Calculated properties

crystal; symmetry; functional; result
Sc4Rh2PdAu; R-3m; DFT (r2SCAN); "single-crystal elastic constant C11 188 GPa; single-crystal elastic constant C12 108 GPa; single-crystal elastic constant C13 101 GPa; single-crystal elastic constant C33 193 GPa; single-crystal elastic constant C44 36.2 GPa; single-crystal elastic constant C14 -7.9 GPa"
CaZrIr; P4/nmm; DFT (r2SCAN); bulk modulus K 74 GPa
Sc3NiPd2; P-3m1; DFT (r2SCAN); density of states at the Fermi energy 0.62 per eV per atom
ScPd9Al2; P4/mmm; DFT (r2SCAN); density of states at the Fermi energy 0.68 per eV per atom
RbAuO; I4/mmm; DFT (r2SCAN); "energy above the hull (EAH) 0.0 meV/atom; atomization energy per atom 3.27 eV per atom; ρ_calc 6.86 g/cm^3; heat of formation with spin-orbit effects included -0.930 eV per atom"
Co13Ni16; I-43m; DFT (r2SCAN); "PDOS(EF) of cobalt 3d orbitals per eV per atom of Co 0.56; PDOS(EF) of nickel 3d orbitals per eV per atom of Ni 0.87"
RaCaSn; Pnma; DFT (r2SCAN); energy separation between the two highest valence bands 0.00 eV
RuBrCl6; C2/c; r2SCAN+rVV10; "hole mass 17° off [10−1] 4.5 m0; hole mass 19° off [101] 7.0 m0; hole effective mass along b 7.5 m0"
NaYIn4S8; R3m; DFT (r2SCAN); electron effective mass m* 0.16 m0
Mg2CuAu4In; R-3m; DFT (r2SCAN); "magnitude of the Cu quadrupole coupling constant 2.92 MHz; highest NQR transition frequency for Cu 1.46 MHz; principal component of the electric field gradient at the indium site 1.81 ×10²¹ V/m²; asymmetry parameter of the electric field gradient at In 0.00; magnitude of the In quadrupole coupling constant 33.7 MHz; highest NQR transition frequency for In 5.62 MHz"
AgIrF6; R-3; DFT (r2SCAN); "ab-plane effective electron mass 11 m0; effective mass of electrons along the crystallographic c axis 9.7 m0"
SrPdSi2; Cmcm; DFT (r2SCAN); "unscreened plasma energy of the conduction electrons 4.93 eV; lowest principal unscreened plasma frequency 3.35 eV; lowest plasmon energy 14.65 eV; −ε′/ε″ (633 nm) 0.29; solar absorptance αs (opaque) 44 %; fraction of daylight transmitted by a 10-nm-thick film 47 %"